DFT results

crystal & symmetry & system & functional & result \\
\hline
(101̄1) Y₄Ag₂GaAl surface & R3̄m & top layer half a layer of Al, then Y & DFT-r2SCAN & displacement of surface aluminum atoms away from the middle of the slab -0.30 angstrom \\
(100) Ni₂Sc₂O₇ surface & Fd3̄m & top layer half a layer of Ni₂Sc₂, then O, from the bulk band edges & DFT-HSE06 & CBM depth below vacuum 5.87 eV \\